DFT results

Task: estimate the GAM result for Ta2Mo (space group P4/nmm, #129).
Answer: density of electronic states g(E) within roughly 0.2 eV on either side of the Fermi level 0.884 states/eV per atom, arithmetic mean of the Voigt and Reuss shear moduli 105.5 GPa, VRH Young's modulus 272.5 GPa, elastic tensor component C11 341.6 GPa, elastic tensor component C12 149.8 GPa and elastic tensor component C13 167.0 GPa